Simulation summary

beta-acetonitrile (C2H3N) [Cmc21], at 2 GPa | r²SCAN+D3(BJ) | effective mass of electrons: 1.02 m_0